First-principles data

- hBN with C on B(-1,-1) B(0,0) B(1,1) N(-1,-1) N(-2,-2) N(0,0) and O on N(-1,0) and Be on B(1,0) at (+0.5, +0.5)% strain: ΔSCF with r2SCAN E(triplet) − E(ground state) 2.49 eV